First-principles data

r2SCAN predicts that LaAlSi (I-4m2) has a mass density of 4.66 g/cm³, a formation energy with respect to competing phases of 35 meV per atom, a crystal binding energy relative to isolated atoms of 4.77 eV/atom and an electronic DOS g(E_F) of 0.17 per eV per atom. r2SCAN predicts that copper manganese oxide (Cu2MnO3) (Cmc2_1) has a formation enthalpy of -1.05 eV/atom.